Simulation summary

We ran WC on Mn at the Fe position in FeCrB4 in P-6m2, #187 (1-in-4 replacement) (remark: doubtful: it includes the strain energy of another functional's geometry) and found that its substitution energy is -0.2 eV. When the (001) surface of Hf2N2O in C2/c (4.8 Å film) is calculated with r2SCAN meta-GGA, the ionization potential is 2.6 eV. When Si5GeSn4 in P1, #1 is calculated with PET-OMat-S (machine-learned potential), the volume is 26 Å³/atom. When the (11-20) surface of Nb2C in P-3m1, #164 (film 7.8 angstroms in thickness) is calculated with DFT (PBE), the mean distance to the nearest neighbour is 2.119 Å, the distance between the film's outermost nuclei is 6.098 Å and the shortest distance between two atoms is 2.083 Å. We ran DFT (PBEsol) on ZnMg2Cd3Te6 in P31m, #157 and found that its hole mass (harmonic mean over directions) is 0.273 m_e, its shear modulus (Hill average) is 13.77 GPa, its Young's modulus (Hill average) is 37.11 GPa, its highest zone-centre vibration of the computed cell is 238.3 cm⁻¹, its energy of mixing from CdZnTe2 and CdMgTe2 in the P3m1 structure is -0.962 meV/atom and its Poisson's ratio (Hill average) is 0.347. We ran DFT (PBEsol) on the (010) surface of RuIrO4 in Cmmm (12.6 Å film) and found that its surface energy is 1.5 J/m2. We ran DFT (PBEsol) on a neutral O vacancy (site 2 of 4) in KLaFeTaO6 in P4mm (30-atom cell) (remark: not the ground state) and found that its mean outward shift of the defect site's first shell of neighbours is -0.057 Å and its largest shift of a host atom is 0.402 Å. We ran r2SCAN+rVV10 on a nanosheet of SnMo3Te8 in Pm, #6 (2-layer) (remark: doubtful) and found that its work function is 4.8 eV. We ran rVV10 on a nanosheet of PbSiCTe in R3m, #160 (2-layer) (remark: doubtful) and found that its electron affinity is 4.0 eV. We ran r2SCAN meta-GGA on Ti5MoN6 in C2/m and found that its shortest distance between two atoms is 2.076 Å. We ran PET-OMat-S (machine-learned potential) on In3GaSb2N2 in Pm and found that its formation energy is 0.1 eV/atom. When the (100) surface of In3Ga2As5 in Imm2 (8.4 Å film) is calculated with DFT-LDA, the ionization potential is 5.2 eV. When S at the Cl position in B1 AgCl (with 12.5% sulfur) is calculated with DFT (PBEsol) (remark: doubtful), the net spin moment of the cell is 0.359 μB and the largest spin moment on one atom is 0.052 μB. We ran DFT-LDA on a neutral I interstitial in KI in Fm-3m (32-atom cell) and found that its net spin moment of the cell is 1 μB and its largest spin moment on one atom is 0.352 μB. We ran DFT (PBE) on the (11-20) surface of O3-type CrNaS2 in R-3m, #166 (film 3.5 angstroms in thickness) (remark: doubtful: it includes the strain energy of another functional's geometry) and found that its surface energy is 0.6 J/m2. When the (001) surface of GaW4S8 in F-43m, #216 (film 9.8 angstroms in thickness) is calculated with PW91 (remark: doubtful: it includes the strain energy of another functional's geometry), the surface energy is 0.4 J/m2. We ran DFT (PBE) on the (001) surface of V2NbSi6 in C222, #21 (film 19.4 angstroms in thickness) and found that its mean distance to the nearest neighbour is 2.507 Å, its distance between the film's outermost nuclei is 17.43 Å and its shortest distance between two atoms is 2.446 Å. We ran r2SCAN meta-GGA on In2YNa3S6 in C2/m, #12 and found that its energy of mixing from NaInS2 and NaYS2 in the R-3m structure is 21.31 meV/atom. We ran PBE+D3(BJ) on N at the Se position (site 1 of 3) in Hf2Se3Te in P-3m1, #164 (with 16.7% nitrogen) and found that its lattice constant a is 3.618 Å, its lattice constant c is 24.12 Å, its mean distance from the doped site to its 3 nearest neighbours is 2.156 Å and its change in volume per atom is -9.744 %. We ran DFT (PBEsol) on AlSc3YN5 in Cm, #8 and found that its volume is 11 Å³/atom. We ran LAK on InAlO3 in R3c (remark: doubtful: it includes the strain energy of another functional's geometry) and found that its formation energy is -2.6 eV/atom. We ran SevenNet-l3i5 (machine-learned potential) on AlGa4P5 in Imm2, #44 and found that its formation energy is -0.5 eV/atom. When a neutral Ga monovacancy in zincblende GaAs in F-43m, #216 (54-atom host supercell) is calculated with DFT (PBE), the mean outward shift of the defect site's first shell of neighbours is -0.202 Å and the largest shift of a host atom is 0.202 Å. We ran DFT-LDA on a neutral O vacancy (next to 2 Ti) in Sr2TiNbO6 in P4/mmm (30-atom cell) and found that its density of states within about 0.4 eV of the Fermi level is 0.307 states/eV per atom.